First-principles data

DFT (r2SCAN) predicts that an In atom (with a share of the trapped electrons; neighbours O at 2.16, 2.18 and 2.19 Å; nearest metal Ga at 3.07 Å; 2.86 Å from the defect) at interstitial H (charge -1; as a hydroxyl; nearest metals Zn at 2.4 Å, In at 2.7 Å, Zn at 2.8 Å, In at 2.9 Å and In at 2.9 Å) in a-InGaZnO<sub>4</sub> at a low density of 5.24 g/cm³ (remark: a learned potential made the glass; it may ionize in a larger cell; metals trap two of the electrons, and in HSE06 such forms are almost never as stable as charge +1) has a gain of s electrons in the atom's sphere (relative to the same atom without the defect) of 0.20.